DFT results

With r²SCAN, we obtain for a-Hf-Si-Al-Te-O (cation ratio Hf:Si:Al:Te = 78:9:5:8) (remark: a learned potential made the glass) a static dielectric constant of 17.3.
Calculations on a-(Zr0.5Si0.37Ti0.13)O2 with r²SCAN (remark: a learned potential made the glass) yield a static dielectric constant of 13.4.